DFT results

We ran r²SCAN-D4/SMD//B3LYP-D4 on the aqueous cleavage of the Si-O bond of Si(CH3)(OH)2-OSi(OH)3 (a cluster model of a low-k organosilicate) by water (3 further explicit waters, in pure water, associative path) (remark: this method missed its lab check; the change with temperature is unreliable) and found that its base-10 logarithm of the per-bond Eyring rate (s⁻¹) in neat water at 80 °C is -2.0 and its base-10 logarithm of the per-bond Eyring rate (s⁻¹) in neat water at 160 °C is -1.2. We ran rev-vdW-DF2 on Ni(cyclo[C(CHCH3)CHCHCHCH])(EtCp) adsorbed on Ni(111) and found that its minimum Ni-Ni bond length between adsorbate and surface is 2.30 Å, its shortest C–Ni bond length between adsorbate and surface is 1.97 Å, its longest C–C bond in the adsorbed species is 1.54 Å, its Ni–C bond length in the adsorbate is 2.07 Å, its largest Ni-H bond length inside the adsorbate is 1.77 Å and its largest C-H bond length inside the adsorbate is 1.16 Å. When the aqueous conversion of [Fe(C2H6O7P2)(H2O)4] (octahedral, quintet, ligand bound by 2 phosphoryl O, protonated at alcohol O and phosphoryl O ×2) to [Fe(C2H6O7P2)(H2O)5] (octahedral, quintet, ligand bound by 1 phosphoryl O, protonated at alcohol O and phosphoryl O ×2) (balanced by liquid water; ligand, in any protonation state: 1-hydroxyethane-1,1-diphosphonate) is calculated with ωB97M-V/SMD//B3LYP-D4 with 12 explicit outer waters and a learned potential's vibrations (remark: not checked against measurements; unsure by about 10 kJ/mol), the ΔG° at 25 °C is 33.0 kJ mol⁻¹. We ran GGA-PBEsol on an O vacancy in a stack of amorphous Al2O3 between TaN(001) electrodes (2.1 Å from the electrode's outer plane at interface 2, at a site bonded to 3 Al + 1 Ta, 8.0×10¹³ per cm²) (remark: one site in one model; the defect moves or rebonds away from this site; another form of the defect shifts it differently; only its sign was checked against measurements) and found that its change in n-type Schottky barrier height, ΔSBH_n (positive with rising EWF) is 0.26 eV. When NaCl-type AlN with Sc substituting 50% of the cations (stress-free, one quasi-random Al24Sc24N48 cell) is calculated with r²SCAN+rVV10, the effective number of nearest neighbors of Al is 5.8, the average first-shell bond length of Al is 2.093 Å, the effective number of nearest neighbors of Sc is 5.9, the average first-shell bond length of Sc is 2.182 Å, the effective number of nearest neighbors of N is 5.8 and the average first-shell bond length of N is 2.133 Å. When fluorinated α-Al2O3(0001) (15.3 bridging F/nm²) with adsorbed H2O (coverage 0.73 per nm², intact) is calculated with RPA+rSE@PBEsol//r²SCAN+rVV10 (remark: not checked against measurements), the binding energy to the surface (negative if bound) is -0.13 eV. When AlCl2 adsorbed at the Al-terminated γ-TiAl(110) surface is calculated with rev-vdW-DF2 (remark: this method missed its lab check), the energy of formation from Al(s), HCl(g) and H2(g) is -3.51 eV. When the gas-phase dissociation GeCpCl3⁻ → GeCpCl2⁻ (rearranged) + Cl is calculated with ωB97M-V//ωB97X-D3(BJ) (remark: not checked against measurements), the D(0 K) is 1.90 eV.